DFT results

PET-OMat-S (machine-learned potential) predicts that CoCuAl2 (Pmn21) has a Voigt–Reuss–Hill shear modulus of 29.56 GPa and a Young's modulus E in the Hill approximation of 82.78 GPa. DFT (LDA) gives the (101) surface of C16 FeZr2 (10.4 Å thick film) an electronic density of states near the Fermi level (within about 0.2 eV) of 1.254 states/eV per atom.